transition-state theory on HSE06-D3(BJ)//r2SCAN+rVV10 gives the reaction OH* + aniline → NHPh* + H2O on (101) surface of α-cristobalite SiO₂ with 4.9 single Si-OH groups per nm² (1.63 nm² cell, gas at 10 Pa) (remark: not checked against measurements) a Arrhenius activation energy of desorption of the gaseous product (250 °C) of 0.48 eV and a log10 of the rate constant of desorption of the gaseous product in s⁻¹ (250 °C) of 11.5.